(001)-oriented CaAg$_4$P$_2$ surface [P4$_2$/mnm, No. 136], film thickness 4.1 Å by r2SCAN => surface energy γ 0.77 J/m2
(10$\bar{1}$0)-oriented CaMgIn surface [P$\bar{6}$2m, No. 189], film thickness 6.9 Å by PET-OMAD-S (machine-learned potential) => surface energy γ 0.78 J/m2
Fe5Sn [C2/m], (110) surface, 14.2 Å film by PBEsol => surface energy γ 2.51 J/m2
U2Ni2Sn [P4/mbm], (100) surface, 6.7 Å film by BEEF-vdW (remark: doubtful: it includes the strain energy of another functional's geometry) => surface energy γ 1.67 J/m2
(010)-oriented Cu$_2$SiS$_3$ surface [Imm2, No. 44], film thickness 10.8 Å by HISS (remark: doubtful: it includes the strain energy of another functional's geometry) => surface energy γ 0.28 J/m2
(100)-oriented MgZr$_2$In surface [I4/mmm, No. 139], film thickness 6.5 Å by PBEsol => surface energy γ 1.52 J/m2
(11$\bar{2}$0)-oriented VMo$_2$CrN$_4$ surface [P$\bar{6}$m2, No. 187], film thickness 5.5 Å by PBEsol => surface energy γ 2.86 J/m2
(0001)-oriented Ta$_2$Mo$_5$ surface [R$\bar{3}$m, No. 166], film thickness 19.3 Å by r2SCAN => surface energy γ 3.13 J/m2
(001)-oriented BaCu$_2$S$_2$ surface [Pnma, No. 62], film thickness 15.3 Å by PBEsol => surface energy γ 0.73 J/m2
(110)-oriented TiNbC$_2$ surface [P4/mmm, No. 123], film thickness 6.6 Å by r2SCAN => surface energy γ 1.58 J/m2
Ni4Au2Si7 [C2/m], (001) surface, 14.9 Å film by HSE06 (remark: doubtful: it includes the strain energy of another functional's geometry) => surface energy γ 1.94 J/m2
(100)-oriented RuWO$_5$ surface [Pmma, No. 51], film thickness 9.6 Å by rev-vdW-DF2 (remark: doubtful: it includes the strain energy of another functional's geometry) => surface energy γ 1.05 J/m2
CsCl-type LaTl [Pm-3m], (110) surface, 5.5 Å film by r2SCAN+SOC (remark: doubtful: it includes the strain energy of another functional's geometry) => surface energy γ 0.77 J/m2
(001)-oriented KScTi$_2$O$_6$ surface [C2/c, No. 15], film thickness 11.7 Å by HSE06 => surface energy γ 0.75 J/m2
(100)-oriented Pt$_5$Cu$_2$Ga surface [Pbam, No. 55], film thickness 8.1 Å by r2SCAN+SOC (remark: doubtful: it includes the strain energy of another functional's geometry) => surface energy γ 1.97 J/m2
(100)-oriented Ca$_2$Ir$_2$Ni surface [Immm, No. 71], film thickness 6.5 Å by LDA => surface energy γ 2.00 J/m2